Relaxed structures from a DFT study of these cases:
- perovskite BaTiO3 with 4 K for Ba and 4 Nb for Ti in 8 formula units; one quasi-random cell, stress-free
- perovskite KNbO3; stress-free

They can include metastable forms, forms that only their symmetry keeps from distorting, and reference structures, such as a clean host or a free molecule. Many lattices were held, and may come from another functional. Learned potentials proposed many of the starting structures, and made any amorphous part.

A crystal, started in the perovskite structure (4 Ba, 4 K, 4 Nb, 24 O and 4 Ti atoms), loosely relaxed in PBEsol with the lattice free:
40
Lattice="8.0181 -0.0013 0.0138 -0.0013 7.996 0.0029 0.0138 0.0029 7.9997" pbc="T T T"
O 6.072 6.014 0.04
O 2 1.991 0.075
O 6.073 2.005 0.053
O 1.988 5.985 0.058
Ti 5.879 1.944 1.938
Ti 1.938 1.996 1.906
O 0.1 1.995 2.016
O 2.023 4.019 2.02
O 6.058 4.034 2.02
Nb 2.019 5.947 1.97
Nb 5.988 5.925 2.002
O 0.016 6.029 2.02
O 6.062 0.025 2.056
O 4.091 1.988 2.051
O 4.047 6.029 2.058
O 2.023 7.991 2.056
Ba 0.04 0.077 3.983
Ba 3.945 0.058 3.998
K 0.038 3.963 3.982
K 3.944 3.963 3.99
O 2.028 6.018 4.037
O 6.052 6.043 4.04
O 2.045 1.959 4.091
O 6.047 1.977 4.065
Ti 1.99 2.155 5.915
Ti 1.935 6.07 5.936
O 4.061 1.974 6.03
Nb 5.963 2.04 5.973
O 0.039 5.996 6.044
O 4.069 5.992 6.015
Nb 5.939 5.994 5.999
O 2.015 7.901 6.019
O 6.064 7.987 6.034
O 0.034 1.972 6.052
O 2.01 3.961 6.051
O 6.068 4.008 6.066
Ba 0.058 0.048 7.988
K 3.95 0.042 7.988
K 3.96 3.949 7.994
Ba 0.053 3.956 7.989

A crystal, started in the perovskite structure (BaKNbTiO6), relaxed in r2SCAN+rVV10 with the lattice free:
{"group": "Cc", "cell": {"a": 11.353, "b": 11.341, "c": 8.008, "beta": 90.13}, "sites": [["Ba", "4a", 0.0072, 0.0006, 0.0005], ["Ba", "4a", 0.2506, 0.2434, 0.5012], ["K", "4a", 0.2505, 0.2446, 0.0011], ["K", "4a", 0.4946, 0.0009, 0.0014], ["Nb", "4a", 0.0035, 0.2548, 0.7587], ["Nb", "4a", 0.2457, 0.4938, 0.2443], ["O", "4a", 0.0015, 0.2484, 0.9981], ["O", "4a", 0.005, 0.2483, 0.4993], ["O", "4a", 0.1262, 0.1268, 0.7499], ["O", "4a", 0.13, 0.3754, 0.7483], ["O", "4a", 0.1306, 0.3753, 0.252], ["O", "4a", 0.1326, 0.1189, 0.2544], ["O", "4a", 0.2529, 0.0019, 0.5094], ["O", "4a", 0.2553, 0.4984, 0.5007], ["O", "4a", 0.3778, 0.3764, 0.2518], ["O", "4a", 0.3793, 0.1261, 0.2535], ["O", "4a", 0.38, 0.1299, 0.7515], ["O", "4a", 0.3805, 0.3751, 0.7487], ["Ti", "4a", 0.2497, 0.0076, 0.237], ["Ti", "4a", 0.4874, 0.2451, 0.7622]]}

A crystal, started in the perovskite structure (BaKNbTiO6), relaxed in LDA with the lattice free:
{"group": "Cc", "cell": {"a": 11.227, "b": 11.217, "c": 7.903, "beta": 90.12}, "sites": [["Ba", "4a", 0.0073, 0.0008, 0.0004], ["Ba", "4a", 0.2505, 0.2431, 0.5008], ["K", "4a", 0.2502, 0.2439, 0.0008], ["K", "4a", 0.4935, 0.0009, 0.0011], ["Nb", "4a", 0.0016, 0.2539, 0.7548], ["Nb", "4a", 0.2461, 0.496, 0.2482], ["O", "4a", 0.0015, 0.2477, 0.001], ["O", "4a", 0.0056, 0.2479, 0.5008], ["O", "4a", 0.1273, 0.1259, 0.7509], ["O", "4a", 0.1302, 0.3739, 0.2524], ["O", "4a", 0.1302, 0.3751, 0.7482], ["O", "4a", 0.1313, 0.1196, 0.2549], ["O", "4a", 0.2527, 0.0022, 0.5076], ["O", "4a", 0.2565, 0.4981, 0.5], ["O", "4a", 0.3787, 0.3759, 0.2517], ["O", "4a", 0.3789, 0.1253, 0.2545], ["O", "4a", 0.3795, 0.1297, 0.7512], ["O", "4a", 0.3803, 0.3763, 0.7489], ["Ti", "4a", 0.249, 0.0059, 0.2396], ["Ti", "4a", 0.4899, 0.2446, 0.7564]]}

A crystal, started in the perovskite structure (BaKNbTiO6), relaxed in PBEsol with the lattice free:
{"group": "Cc", "cell": {"a": 11.34, "b": 11.325, "c": 7.98, "beta": 90.1}, "sites": [["Ba", "4a", 0.0067, 0.0007, 0.9986], ["Ba", "4a", 0.2501, 0.2432, 0.4993], ["K", "4a", 0.2498, 0.2442, 0.9993], ["K", "4a", 0.4935, 0.0009, 0.9997], ["Nb", "4a", 0.0011, 0.2539, 0.7551], ["Nb", "4a", 0.2452, 0.4955, 0.2454], ["O", "4a", 0.0018, 0.2476, 0.9971], ["O", "4a", 0.0061, 0.2477, 0.4981], ["O", "4a", 0.1272, 0.1257, 0.7483], ["O", "4a", 0.1308, 0.375, 0.746], ["O", "4a", 0.1314, 0.375, 0.2503], ["O", "4a", 0.1322, 0.119, 0.2531], ["O", "4a", 0.2527, 0.0024, 0.5071], ["O", "4a", 0.2569, 0.4981, 0.4983], ["O", "4a", 0.379, 0.3764, 0.2496], ["O", "4a", 0.3796, 0.1264, 0.2522], ["O", "4a", 0.3802, 0.1304, 0.7493], ["O", "4a", 0.3812, 0.3757, 0.7467], ["Ti", "4a", 0.2475, 0.0059, 0.2361], ["Ti", "4a", 0.4879, 0.2456, 0.7581]]}
